Simulation summary

Compound & Symmetry & Method & Computed electronic band gap [eV] \\
\hline
Br3GaK & C2/m & hybrid DFT (HSE06) & 4.14 \\